Simulation summary

Compound & Space group & System & Theory & Ionization energy [eV] \\
\hline
barium platinum selenide (BaPtSe3) & #194 & (10-10) facet & r²SCAN+rVV10 & 4.11 \\